DFT results

## C54 TiSi2 in Fddd, at 12 GPa
PET-MAD-S 1.6 (machine-learned potential) results
lowest optical-branch frequency at the BZ center (negative for an imaginary mode): 207.2 cm⁻¹

## hafnium oxide (HfO2) in Pca21
DFT-PBEsol results
formation energy per atom: -3.55 eV per atom
experiment: HfO2 (phase not stated): formation enthalpy -271 kcal/mol (298 K)

## NbZr3O8 in I4/mmm, at 6 GPa
DFT-PBE results
DOS near E_F (about ±0.4 eV): 0.334 states/eV per atom

## aluminum tantalate (AlTaO4) in I41md, +3% biaxial strain in the (001) plane, other dimensions held
PET-OMat-S (machine-learned potential) results
energy difference ΔE with respect to the unstrained lattice: 24.54 meV atom⁻¹
average in-plane stress (tensile positive): 11.39 GPa

## Ga2AlAs3 in P3m1
DFT-PBEsol results
density: 4.755 g/cm^3
mean nearest-neighbour (NN) spacing: 2.453 Å
unit-cell parameter a: 4.009 Å
unit-cell parameter c: 9.813 Å
As-site bond length averaged over the 4 nearest neighbours: 2.455 Å

## Sr2HfGeO6 in Fm-3m, at 5 GPa
DFT-PBEsol results
unit-cell parameter a: 7.836 Å
density: 7.210 g/cm^3
mean nearest-neighbour (NN) spacing: 2.075 Å
Ge-site bond length averaged over the 6 nearest neighbours: 1.882 Å

## ZnCoTe2 in Pmmm
DFT-PBEsol results
net spin moment: 0.00 Bohr magnetons per atom

## Li3Fe3NiO8 in R-3m
DFT (r2SCAN) results
maximum spin magnetic moment on a single atom: 4.102 Bohr magnetons